DFT results

BaSrHf2O6 [Fm-3m, no. 225] by PET-OMat-S (machine-learned potential) → energy relative to the P4/mmm order with 33% unlike pairs 3.363 meV/atom
ScBa2BiO6 [P4/mmm, no. 123], P4/mmm ordering, 67% unlike pairs by AM05 (remark: doubtful: it includes the strain energy of another functional's geometry) → energy relative to the P4/mmm order with 33% unlike pairs -21.04 meV/atom
Mg6AuAg [I4/mmm, no. 139] by r2SCAN+D4 (remark: doubtful: it includes the strain energy of another functional's geometry) → energy relative to the P4/mmm order with 33% unlike pairs 3.790 meV/atom
Hf2MnCo [I4mm, no. 107] by GGA-PBE (remark: doubtful: it includes the strain energy of another functional's geometry) → energy relative to the P4/mmm order with 33% unlike pairs 10.24 meV/atom